Simulation summary

| formula | system | functional | remark | per-cell infrared absorption intensity for light polarized normal to the surface [km/mol] |
|---|---|---|---|---|
| a-SiO₂ terminated by OH at an areal density of 4.1 nm⁻² | band of the C-C stretch of CH3 bonded to C (mixed with the C-C stretch of CH2 bonded to C and Si; one mode per cell) at the reacting site after the step O-H* + Si(nPr)Cl3 → O-Si(nPr)Cl2* + HCl, lateral cell size 1.5 nm² | r²SCAN+rVV10 | not checked against measurements; one small patch, and a learned potential made the glass; the product may have lower forms | 0.0 |